Compound & Space group & System & Functional & Remark & Result \\
\hline
Zr5Ta3C4 & Cm & - & HSE12s & doubtful: the cell and its end members may not have kept one structure & mixing energy relative to Ta2C and Zr2C in the P-3m1 structure 60.51 meV atom⁻¹ \\
PdPt7Sn & Imm2 & - & DFT-PBEsol & - & formation energy per atom -0.18 eV atom⁻¹ \\
SrLaAgSTe2 & Cmcm & - & PET-MAD-S 1.6+D3(BJ) (machine-learned potential) & - & bulk modulus K 46 GPa \\
YbRu2Si2 & - & film, in (100) orientation,, about 8 Å thick & HSEsol & - & theoretical VBM–CBM gap 0.00 eV \\
ordered Ba0.75Ca0.25 & P-6m2 & - & DFT (r2SCAN) & - & theoretical VBM–CBM gap 0.00 eV \\
Mg2Pt4AlSi3 & P-4m2 & - & r2SCAN+SOC & - & density of states within about 0.4 eV of the Fermi energy 0.377 states/eV per atom \\
stannous telluride & P63/mmc & (11-20) facet, 10.8 Å film & DFT-PBEsol & - & density of states within about 0.2 eV of the Fermi energy 0.236 states/eV per atom \\
Sn6TeS8 & Cm & - & DFT (LDA) & doubtful: it includes the strain energy of another functional's geometry & formation energy per atom -0.52 eV atom⁻¹ \\
Ca4RhPd3 & P4/mmm & neutral V_{Rh} center, 32-atom cell & DFT (r2SCAN) & - & density of states within about 0.4 eV of the Fermi energy 0.360 states/eV per atom \\
KAg2PSe4 & I-42m & (100) facet, 6.8 Å film & r2SCAN+rVV10 & - & specific surface energy 0.29 J/m² \\
ScZrRuCo & F-43m & (110) facet, 4.5 Å film & hybrid DFT (HSE06) & - & theoretical VBM–CBM gap 0.00 eV \\
NaSnF2Br & P21/m & (010) surface, 8.1 Å film & HSE12s & doubtful: it includes the strain energy of another functional's geometry & specific surface energy 0.15 J/m² \\
Bi5SbS3Te6 & - & Se_{Te} center (site 2 of 6) in a sheet, 1 in 12 & PBEsol+D3(BJ) & doubtful & electron affinity χ 4.29 eV \\
Ir8Pd & I4/mmm & - & DFT (LDA) & - & density of states within about 0.2 eV of the Fermi energy 1.062 states/eV per atom \\
strontium chromate(VI) & I41/a & (001) facet, 6.1 Å film & DFT (r2SCAN) & - & electron affinity χ 4.35 eV \\
Sn5SSe4 & I4/mmm & (110) surface, 11.8 Å film & HISS & - & theoretical VBM–CBM gap 1.24 eV \\
Na2AgCl3 & I4/mmm & (110) facet, 11.1 Å film & DFT-PBEsol & - & specific surface energy 0.16 J/m² \\
Ti5V3Al2N6 & P3m1 & Hf_{Ti} center (site 3 of 5), 20% Hf & DFT-PBEsol & - & density of states within about 0.4 eV of the Fermi energy 0.501 states/eV per atom \\
CaGa4 & I4/mmm & (100) facet, 6.5 Å film & DFT (r2SCAN) & - & density of states within about 0.2 eV of the Fermi energy 0.479 states/eV per atom \\
UCu2P2 & P-3m1 & (11-20) facet, 3.8 Å film & hybrid DFT (HSE06) & - & largest on-site spin moment 1.887 μ_B \\
indium monobismuthide & - & film, in (010) orientation,, about 8 Å thick (on the ordered crystal's own axes) & TASK & - & theoretical VBM–CBM gap 0.00 eV \\
AlBNP & P3m1 & (11-20) facet, 6.3 Å film & TPSS & doubtful: it includes the strain energy of another functional's geometry & specific surface energy 1.27 J/m² \\
Mg4La2PtAg & Amm2 & (010) facet, 4.4 Å film & HISS & - & work function Φ 3.11 eV \\
MgNi2In & P63/mmc & (10-10) surface, 7.4 Å film & HSEsol & doubtful: it includes the strain energy of another functional's geometry & specific surface energy 1.79 J/m² \\